Computed values

When PtVO4 [No. 65] (temperature: 300) is calculated with Boltzmann equation in r²SCAN+U, the mean width of the phonons, as a share of their frequency, in r2SCAN+U at 300 K is 1.0 % and the share of the lattice thermal conductivity that is tunnelling between modes in r2SCAN+U at 300 K is 0.44 %.

When K4Fe(P3O9)2·4H2O [P-1] is calculated with Boltzmann equation in r²SCAN+U, the mean width of the phonons, as a share of their frequency, in r2SCAN+U at 300 K is 36.4 %.

When CuHgMn2O6 [No. 12] (temperature: 300) is calculated with Boltzmann equation in r²SCAN+U, the mean width of the phonons, as a share of their frequency, in r2SCAN+U at 300 K is 0.9 % and the share of the lattice thermal conductivity that is tunnelling between modes at 300 K by the Boltzmann equation in r2SCAN+U is 1.21 %.

We ran Boltzmann equation in r²SCAN+U on SnVO4 [No. 113] (temperature: 300) and found that its mean width of the phonons, as a share of their frequency, in r2SCAN+U at 300 K is 2.5 % and its share of the lattice thermal conductivity that is tunnelling between modes at 300 K by the Boltzmann equation in r2SCAN+U is 6.57 %.

When LaNiO2(O2) [No. 2] is calculated with Boltzmann equation in r²SCAN+U, the mean width of the phonons, as a share of their frequency, in r2SCAN+U at 300 K is 2.5 %.